DFT results

Crystal	System	Theory	Remark	Isotropic ²⁹Si hyperfine coupling a [MHz]	Axial ²⁹Si hyperfine coupling b (A∥ = a + 2b) [MHz]
diamond cubic silicon	carbon–platinum defect pair (C$_\text{Si}$–Pt$_\text{Si}$), charge -1, spin 1/2, about Cs symmetry, nucleus: Si with 1 Pt at 2.34 Å and 3 Si at 2.36 to 2.41 Å, 2.34 Å from the atom with the most spin, mean of 2 alike	r2SCAN on HSE06 geometries	rough, as it's sensitive to the k-mesh; the isotropic part lacks core polarization	-23.1	-3.76